Computed values

* YCuF$_5$ in C2/c, at 300 K: r2SCAN meta-GGA lattice thermal conductivity (κ$_l$) along [100] 3.6 W m-1 K-1, κ$_L$,b 1.7 W m-1 K-1, c-axis phonon thermal conductivity k$_{ph}$ 3.0 W m-1 K-1
* Sr$_2$Sn$_3$O$_8$ in C2/m, at 300 K: r2SCAN meta-GGA lattice thermal conductivity 9.4 W m-1 K-1, lattice thermal conductivity κ$_l$ in the absence of isotopic disorder 9.5 W m-1 K-1, polycrystalline lattice thermal conductivity (100 nm grain size) 5.2 W m-1 K-1, phonon thermal diffusivity 4.3 mm²/s, heat capacity at constant volume (C$_v$) 2.18 MJ/(m³ K), heat-capacity-weighted relative anharmonic linewidth (% of phonon frequency) 1.4
* MgCdSeS in P3m1, at 300 K: r2SCAN+rVV10 ω at 50% κ$_{ph}$ accumulation (100 nm grains) 76 cm^-1, ω at 90% κ$_{ph}$ accumulation (100 nm grains) 170 cm^-1
* Gd2S3-type Y2O3 in Pnma, electrons: HSE06 with spin–orbit coupling 300 K Seebeck coefficient when doped to 1e+18 carriers per cubic centimeter -438 μV K⁻¹, 300 K Seebeck coefficient when doped to 1e+19 carriers per cubic centimeter -246 μV K⁻¹, 300 K Seebeck coefficient when doped to 1e+20 carriers per cubic centimeter -89 μV K⁻¹, 300 K Seebeck coefficient when doped to 1e+21 carriers per cubic centimeter -20 μV K⁻¹
* Mg(BF$_4$)$_2$ in C2/m: r2SCAN meta-GGA hole polaron binding energy (Fröhlich model) 913 meV, Fröhlich binding energy for electrons 233 meV
* ZnBe$_2$S$_3$ in Fdd2, electrons as charge carriers: HSE06 with spin–orbit coupling 300 K Seebeck coefficient when doped to 1e+18 carriers per cubic centimeter -392 μV K⁻¹, 300 K Seebeck coefficient when doped to 1e+19 carriers per cubic centimeter -209 μV K⁻¹, 300 K Seebeck coefficient when doped to 1e+20 carriers per cubic centimeter -101 μV K⁻¹, 300 K Seebeck coefficient when doped to 1e+21 carriers per cubic centimeter -30 μV K⁻¹
* MgZnNiF$_6$ in P-31c: r2SCAN+U (remark: without LO-TO splitting) ω$_{max}$(Γ) 544 cm^-1
* Cu$_2$CdSiTe$_2$S$_2$ in C2: r2SCAN meta-GGA maximum longitudinal piezoelectric coefficient e$_{33}$* 0.20 C/m², largest longitudinal piezoelectric charge coefficient 2.4 pC/N, max. shear d coefficient 4.8 pC/N, magnitude of d$_h$ 1.3 pC/N, piezoelectric voltage constant g$_{33}$ maximized over crystal orientation 24.0 mV m/N, highest electromechanical coupling constant K² (thickness mode) 0.4 %
* PdPt$_2$F$_9$ in C2: HSE06 hybrid DFT optical dielectric constant 5.95, refractive index (RI) 2.44, optical birefringence 0.290, below-bandgap Fresnel reflectance 0.175, electronic polarizability volume 24.5 Å³ per formula unit
* InSbS in Cm: r2SCAN+rVV10 (remark: without LO-TO splitting) ω$_{max}$(Γ) 296 cm^-1
* K2GeSe3 in P-1, at 300 K: r2SCAN+rVV10 lattice thermal conductivity (κ$_l$) along [100] 0.66 W m-1 K-1, κ$_L$,b 0.64 W m-1 K-1, c-axis phonon thermal conductivity k$_{ph}$ 0.68 W m-1 K-1
* FeVF$_6$ in R-3, at 300 K: r2SCAN+U lattice thermal conductivity κ$_L$ of an individual 100 nm crystallite along the a axis 5.5 W m-1 K-1, κ$_L$ along b in a single 100 nm grain 5.5 W m-1 K-1, lattice contribution to the thermal conductivity along c within one grain of size 100 nm 7.5 W m-1 K-1